Formula & Symmetry & System & Method & Remark & Result \\
\hline
a shorted capacitor of polar (Pca21) ZrO2 (001) between Mo(110) electrodes & - & 8 cation planes thick, bcc Mo strained to fit the film, abrupt single-domain model, polarization counted from cubic fluorite, with 1/2 F added for each outermost cation at its top interface, polarized away from the top interface & LDA on r2SCAN+rVV10 geometries & not checked against measurements & top-interface n-type SBH change from its stoichiometric value 0.04 eV \\
subsurface nitrogen occupying an interstitial position in Ti(0001) & - & 1.9 N/nm², most stable site at a depth of 2.15–4.3 Å & r2SCAN+rVV10 on rescaled rev-vdW-DF2 geometries & the same calculation in rev-vdW-DF2 missed its lab check on pure metals; magnetic, but relaxed without spin & N absorption energy E$_{abs}$ referenced to gas-phase NH$_3$ − 3/2 H$_2$ (negative values are exothermic) -3.48 eV; energy relative to adsorbed N -1.07 eV \\
La on the Hf sublattice at the 180° domain boundary on (010) in polar orthorhombic Hf$_{0.5}$Zr$_{0.5}$O$_2$ (Pca2_1, No. 29) & - & tetragonal pattern maintained, polar layers aligned, layer-by-layer cation ordering along c, -1% biaxial strain orthogonal to the polar axis, defect charge q = -1, located at (0, 0, 0) of the non-polar parent cell, one defect per 53 Å² of wall, oxygen staying within its cation tetrahedron as the wall moves & LDA on r2SCAN+rVV10 geometries & not checked against measurements; may be far too low, as this method favours a form midway through the step & intrinsic domain-wall motion barrier (no defect) for the same wall area 0.025 eV \\
gaseous Pt(HCOO)F5 & - & - & PBE0-D3(BJ)//ωB97X-D3(BJ) & the singlet is spin-contaminated, so the true gap may be twice this; strong spin-orbit coupling is left out & E$_S$ − E$_T$ 7.2 kJ mol⁻¹ \\
bare Cu(111) slab & - & C atom (bonded to 3 H and O; C-O 1.42 Å; one of 2 alike) of intact adsorbed Al(OMe)3, coverage 1.14 × 10¹⁴ cm⁻² & PBEsol ΔSCF on r2SCAN+rVV10 geometries & its lab check passed, but had no case like this & C 1s core-level binding energy (CLBE, Fermi-level reference, aligned to one measured peak) 285.64 eV \\
orthorhombic-phase Hf$_{0.5}$Zr$_{0.5}$O$_2$ layer contacted on both sides by tungsten (001) & - & W atom (bonded to 1 F at 2.20 Å and 7 W at 2.60 to 3.28 Å; bonded to the added F; in the electrode's outer plane that the polarization points towards) at F on O's site (2.1 Å into the orthorhombic Hf0.5Zr0.5O2 from the electrode's outer plane that the polarization points towards) in a stack & r2SCAN ΔSCF & atoms' shifts narrowly missed their lab check; one small model of the interface & ΔE$_B$(W 4f) relative to the same atom in the defect-free system -0.12 eV \\
reaction dmap* + CH$_3$CH$_2$OH* → Hdmap* + CH$_3$CH$_2$O* on Ni(111) & - & Hdmap: 1-dimethylamino-2-propanol, dmap: 1-dimethylamino-2-propoxide & RPBE//rev-vdW-DF2 & the saddle has no imaginary mode on a rigid slab & E$_a$ relative to separately adsorbed reactants 0.51 eV \\
wurtzite AlN & P6$_3$mc & Pt-on-Al substitution, spin magnetic moments of 2 and 3 μB in charge states +1 and 0, respectively & r2SCAN & such barriers missed their lab check, and real ones can be far lower & ΔE$_b$ for hole capture, q = 0 (classical, from potential energy curves along the configuration coordinate) 0.14 eV; hole capture barrier from Marcus theory (initial charge state 0) 0.07 eV \\
P at the Mo(110)/N-terminated wurtzite AlN(000-1) coincidence interface & - & Γ = 1/0.84 atoms/nm², 6:5 interface supercell, twisted by 19.5°, AlN lattice strained 1.4% and -0.6% & r2SCAN & not checked against measurements; an idealized interface, with no sites tried inside the AlN & E$_{seg}$,FS (solute, bulk Mo substitutional site to Mo fracture surface, negative if bound) -2.51 eV \\
amorphous ternary oxide containing indium and zinc in a mole ratio of 1 to 2 & - & O atom (bonded to 2 In and 2 Zn at 2.00 to 2.22 Å) (the lower in coupling of 2 such), sample 7, generated by quenching, no defect introduced & r2SCAN with semicore states & such values missed their lab check; a learned potential made the glass & ¹⁷O NMR quadrupolar coupling parameter C_Q -2.78 MHz \\
amorphous 2:1:1 indium-gallium-zinc oxide & - & In atom (bonded to 6 O; 3.75 Å from the defect) at an O vacancy with one H 3.4 Å away (charge -1; as H on metal; the missing O was bonded to 3 In and 1 Zn; the metals nearest to the vacant site are Ga at 1.6 Å, In at 1.7 Å, In at 2.4 Å, Zn at 3.0 Å and In at 3.6 Å) & r2SCAN & not checked against measurements; a learned potential made the glass; metals trap two of the electrons, and in HSE06 such forms are almost never as stable as charge +1; without the cell's charged background, about 0.2 eV higher per unit of positive charge; with the core hole its sign may differ & In 1s binding energy shift in the initial-state approximation, relative to the In mean in the pristine film -0.14 eV; change in the atom's initial-state In 1s binding energy on introducing the defect -0.09 eV \\
Si$_{0.5}$Ge$_{0.5}$(100) with Si–Ge dimers carrying OH on Si and H on Ge, on alternate sides of the row & - & etch step (*GeH)(*Si)2Si(OH) + H2O(g) → (*Si)2Si(OH)2 + *GeH2 (H2O breaking the Si-Ge dimer bond), before the step the site Si has bonds of 1.66 (to O), 2.35 and 2.37 (to Si) and 2.47 Å (to Ge), 1.22 nm² slab cell & r2SCAN+rVV10 & one random arrangement of the alloy & ZPE(TS) − ZPE(adsorbed state) -0.02 eV; ZPVE correction to the saddle-point energy relative to isolated reactants 0.07 eV; ΔZPE of adsorption before reaction 0.08 eV; zero-point energy correction to the reaction energy, from separated reactants to product 0.00 eV \\
B grain-boundary diffusion in the (20-21)[1-210] symmetric tilt GB of HCP Ru & - & - & r2SCAN & this method missed its lab check & Q = E$_f$ + E$_m$ along [1-210] (E$_f$ = 0 if no defect must form) 0.98 eV; Q = E$_f$ + E$_m$ along [10-1-4] (E$_f$ = 0 if no defect must form) 3.32 eV; minimum activation energy over directions, referenced to bulk diffusion -0.78 eV; activation energy of the triple product sδD_gb minus that of bulk diffusion (easiest direction) -2.34 eV \\
vapor-phase ligand metathesis of SnH$_2$Cl$_2$ with BH$_3$ giving SnH$_3$Cl and BH$_2$Cl & - & - & ωB97M-V//ωB97X-D3(BJ) & not checked against measurements & enthalpy change of the reaction at 298 K -16.3 kJ mol⁻¹; reaction free energy ΔG at 100 °C and 1 bar -19.6 kJ mol⁻¹; reaction free energy ΔG at 200 °C and 1 bar -20.4 kJ mol⁻¹; reaction free energy ΔG at 300 °C and 1 bar -21.3 kJ mol⁻¹; reaction free energy ΔG at 400 °C and 1 bar -22.1 kJ mol⁻¹ \\
polar orthorhombic HfO$_2$ (space group 29) with cation-site Gd at 6.25% and compensating O vacancies on 1.56% of the O sublattice & - & on a (001) polar-phase template at -3% epitaxial strain, in its own energetically favored orientation, one Hf$_{30}$Gd$_2$O$_{63}$ quasirandom configuration & r2SCAN & not checked against measurements & short lattice constant of the pseudocubic cell 4.898 angstrom; intermediate pseudocubic lattice parameter 5.109 angstrom; long-axis lattice parameter of the pseudocubic cell 5.326 angstrom \\
subsurface F interstitial in Al-terminated γ-TiAl(110) & - & indices of the four-atom cell, the most weakly bound atom of an adsorbed layer of 10.2 F atoms/nm² (7 per cell), with the others left on the surface, most stable site up to 2.15 Å deep & r2SCAN+rVV10 on rescaled rev-vdW-DF2 geometries & the same calculation in rev-vdW-DF2 missed its lab check on pure metals; the slab may have a lower magnetic state; metastable, as a structure with another adatom moved lies lower & energy relative to adsorbed F 2.40 eV \\
AlH(CH$_3$)$_2$Cl_ads + Cu_ads → AlH(CH$_3$)Cl_ads + Cu(CH$_3$)_ads on the θ-CuAl$_2$(101) surface terminated by both Al and Cu & - & - & r2SCAN+rVV10//rev-vdW-DF2 & the same calculation in rev-vdW-DF2 missed its lab check; a bond is so stretched that an adsorbate may be little more than its pieces; the saddle is only one stage's, and another may be higher; the barrier may be far too high, as the path may not begin at the reactant's lowest pose; DFT didn't follow the whole path & E$_a$ relative to separately adsorbed reactants 1.12 eV \\
amorphous GeSe2 & - & reaction Se-Se + H2 → Se-H + H-Se of one molecule with one Se-Se bond, at one 2.31 Å bond picked for a low transition state and for a low product, with the attacked Se bonded to 1 Se and 1 Ge, and the leaving Se to 1 Se and 1 Ge at an angle of 100° to the bond & rev-vdW-DF2 on r2SCAN+rVV10 geometries & not checked against measurements; a learned potential made the glass & energy of the molecular precursor state relative to the gas-phase molecule plus the empty glass -0.11 eV \\
reaction cyclo[CCHCHCHCHCH]* → cyclo[CCCHCHCHCH]* + H* on Ru/Si-terminated CsCl-type RuSi(110) precovered with 12.3 Si per nm² & - & surface cell area 0.97 nm² & r2SCAN+rVV10//rev-vdW-DF2 & the same calculation in rev-vdW-DF2 missed its lab check on clean surfaces' barriers; the surface itself rearranges; the barrier may be too high, as the path starts above the reactants' lowest state & intrinsic activation energy of the surface step, from the adsorbed reactant 0.99 eV \\
hydroxylated hexagonal La$_2$O$_3$(0001) surface with 10.0 OH/nm² & - & reaction O-H* + O-La(OH)2* → (O)2La(OH)* + H2O (condensation; following O-H* + LaCp3 → O-La(C5H5)2* + CpH and then O-La(C5H5)2* + H2O → O-La(C5H5)(OH)* + CpH and then O-La(C5H5)(OH)* + H2O → O-La(OH)2* + CpH; the grafted La is bonded to one O and two OH of the surface), 1.20 nm² surface cell & r2SCAN+rVV10 & - & ZPE correction to the barrier 0.00 eV; zero-point correction to ΔE$_{rxn}$, to the separated products -0.04 eV \\
shorted metal-ferroelectric-metal structure of Pca2_1 Hf$_{0.5}$Zr$_{0.5}$O$_2$(001) with N-terminated TiN(111) as top and bottom electrodes & - & 8 cation planes thick, ordered alloy, rock-salt TiN strained to fit the film, abrupt single-domain model, polarization counted from cubic fluorite, with 1/2 H added for each outermost cation at its top interface & LDA on r2SCAN+rVV10 geometries & not checked against measurements; an electrode reconstructed & difference in electron barrier height averaged over both contacts (upward minus downward polarisation) 0.11 eV; energy difference between the two polarisation directions (upward minus downward) 0.35 J/m² \\
BN & F-43m & Cr on B's site, charge -1, spin 2, about Cs symmetry, nucleus: Cr with 4 N at 1.84 to 1.87 Å, part of the defect and with the most spin & PBEsol on HSE06 geometries & not checked against measurements & eQV_zz/h at the ⁵³Cr nucleus -41.1 MHz \\
(101) surface of α-cristobalite SiO$_2$ bearing 2.4 trimethylsiloxy and 2.4 OH groups per square nanometer & - & C atom (in a molecule with no bond to the surface; bonded to 3 H and C; 0.5 Å below the adsorbate-free surface's top heavy atom) of intact adsorbed Hf(MeCp)2Me(OMe), coverage 0.61 × 10¹⁴ cm⁻² & HSE06 ΔSCF on r2SCAN+rVV10 geometries & its lab check passed, but had no case like this; one of several forms of this termination & E$_B$(C 1s) (adsorbate-free surface E$_{vac}$ = 0, calibrated to one experimental line) 289.12 eV \\
free-standing (001) slab of monoclinic (P21/c) Hf$_{0.5}$Zr$_{0.5}$O$_2$ with 6 cation layers & - & Hf and Zr in alternate planes, 2×1 cell, bare, doped with 1 La for Hf and 1 interstitial H per 53 Å² cell, dopants in the middle layers & r2SCAN+rVV10 & not checked against measurements; the k-mesh can miss a band edge & IP (face with the higher vacuum level prior to doping) 7.60 eV; IE on the side of the slab with the lower vacuum level before doping 7.35 eV; EA on the side with the higher vacuum level before dopant incorporation 3.73 eV; electron affinity at the face with the lower vacuum level before doping 3.48 eV; calculated VBM–CBM gap (counting any surface states) 3.87 eV \\
K substituted at the Hf position in non-crystalline Hf$_{41}$Si$_{11}$N$_{48}$ & - & mean value over the sites sampled & r2SCAN & not checked against measurements; a learned potential made the glass; some hops differ from the host atom's; sites were chosen for an easy hop of the host's atom & E$_b$(solute–V_Hf), neighbouring pair, positive for attraction 0.38 eV \\
monoclinic ZrO2 & P21/c & Ge on Zr's site next to a vacancy of O, charge -1, spin 1/2, on the O site with 3 Zr at a mean 2.09 Å, about C1 symmetry & HSE06 & - & net unpaired spin on all germanium atoms combined 0.44 electrons; net unpaired spin on all oxygen atoms combined 0.27 electrons; net unpaired spin on all zirconium atoms combined 0.29 electrons \\
an O vacancy with added NH near the interface of SiO2 on the polar faces of 4H-SiC & - & 0.7 Å into the amorphous SiO2 from interface 2, the C face, (000-1), of 4H-SiC against SiO2 & HSE06 & one site in one model; one charge is only metastable; the passivant doesn't stay bonded at the defect; this method missed its lab check & ε(+2/+1) − E$_{VBM}$, 4H-SiC -1.35 eV \\
GaN & P63mc & Li on Ga's site at the threading edge (a-type) dislocation, Burgers vector 1/3⟨11-20⟩, line along [0001], glide plane (1-100), core structure: 8 ring, one defect per 10.4 Å of line & r2SCAN & this method missed its lab check in Si; the clean core has a lower form, which was corrected for & binding energy to the dislocation in charge state -2 (positive = attractive) 1.49 eV; binding energy to the dislocation in charge state 0 (positive = attractive) 2.47 eV; binding energy to the dislocation in charge state -1 (positive = attractive) 1.90 eV \\
the reaction NH3* → NH2* + H* on Si/Ti-terminated Ti5Si3(0001) & - & - & harmonic transition-state theory on rev-vdW-DF2 & this method missed its lab check on barriers; the program warned about an electronic state & log10 of the forward rate constant in s⁻¹ at 200 °C 7.2; log10 of the forward rate constant in s⁻¹ at 300 °C 8.1; log10 of the forward rate constant in s⁻¹ at 400 °C 8.8; common logarithm of the rate constant of the back reaction in s⁻¹ per site, at 300 °C and unit coverages -7.2; log₁₀ of the surface reaction probability per collision from the gas phase at 300 °C 0.0 \\
polar orthorhombic Hf$_{0.5}$Zr$_{0.5}$O$_2$ (space group 29) with cation-site Ba at 3.12% and compensating O vacancies on 1.56% of the O sublattice & - & ε = 0% (biaxial), (001) film, Zr$_{16}$Hf$_{15}$BaO$_{63}$ SQS supercell, uniform P reversal, oxygen moving across the cation planes via a Pbcm structure & LDA & not checked against measurements & polarisation switching barrier 144.2 meV per formula unit; reaction energy of polarization switching, E$_{final}$ − E$_{initial}$, without dopant rearrangement 0.5 meV per formula unit; switched charge density along c divided by two (P$_s$) 63.8 μC cm⁻² \\
amorphous 1:1:2 indium-gallium-zinc oxide & - & O atom (bonded to 2 Ga and 1 Zn; 3.72 Å from the defect) at interstitial H (charge +1; as a hydroxyl; nearest metals Zn at 2.4 Å, Zn at 2.6 Å, Zn at 2.8 Å, Ga at 2.9 Å and In at 3.0 Å) & r2SCAN & such values missed their lab check; a learned potential made the glass; includes a lasting rearrangement of the glass & ¹⁷O NMR quadrupolar coupling parameter C_Q 4.69 MHz; quadrupolar asymmetry parameter η$_Q$ 0.34 \\
hydroxyl-covered β-Ga$_2$O$_3$(010) surface bearing 5.8 terminal and 5.8 bridging OH groups nm⁻² & - & reaction O-H* + Ga(NEt2)3 → O-Ga(NEt2)2* + HNEt2 (first ligand exchange), 1.37 nm² surface cell & transition-state theory on HSE06-D3(BJ)//r2SCAN+rVV10 & r2SCAN+rVV10 missed its lab check on barriers; the products lie above the transition state & common logarithm of the rate constant in s⁻¹ for the adsorbed reactant to cross the barrier at 100 °C 10.9; common logarithm of the rate constant in s⁻¹ for the adsorbed reactant to cross the barrier at 200 °C 11.2; common logarithm of the rate constant in s⁻¹ for the adsorbed reactant to cross the barrier at 300 °C 11.4; common logarithm of the rate constant in s⁻¹ for the adsorbed reactant to cross the barrier at 400 °C 11.6 \\